BaCuGa<sub>2</sub> in #63 was studied in DFT (r2SCAN), where its Debye temperature Θ<sub>D</sub> from the average sound velocity equals 244.8 K.
The (0 1 0) facet of zinc molybdate (ZnMoO<sub>4</sub>) in #14 (10.2 Å thin film) was studied in hybrid DFT (HSE06), where its surface formation energy equals 0.25 J/m2.
Al<sub>2</sub>In<sub>3</sub>NAs<sub>3</sub>Sb in #8 was studied in DFT-PBEsol, where its volume equals 23.7 Å3/atom.
Within HSEsol, the (0 0 1) facet of PtPd<sub>4</sub>Cu<sub>4</sub> in #139 (5.6 Å thin film) (remark: doubtful: it includes the strain energy of another functional's geometry) is found to have a surface formation energy of 1.75 J/m2.
Within vdW-DF2, a slab model of the (010) surface of Ag<sub>3</sub>MnF<sub>7</sub> (thickness ≈ 11 Å, indices referred to the ordered cell, Cu substituted for the outermost Ag) is found to have an electron affinity (EA) of 6.46 eV.
The point defect Te<sub>Se</sub><sup>0</sup> in a sheet of ordered InTe<sub>0.5</sub>Se<sub>0.5</sub> (36-site supercell, all Δμ = 0 relative to the elemental phases) was studied in hybrid DFT (HSE06) (remark: doubtful: it includes the strain energy of another functional's geometry), where its E<sub>f</sub> equals 0.27 eV.
Within SevenNet-l3i5 (machine-learned potential), the (1 0 0) facet of trinickel boride (Ni<sub>3</sub>B) in #63 (5.4 Å thin film) is found to have a surface formation energy of 2.90 J/m2.
The point defect Mg<sub>In</sub> (site 2 of 4) in ordered In<sub>0.8</sub>Al<sub>0.2</sub>As<sub>0.2</sub>Sb<sub>0.8</sub> in #1 (substitution level 1/12) was studied in DFT-PBEsol (remark: doubtful), where its energy of substitution equals 0.03 eV.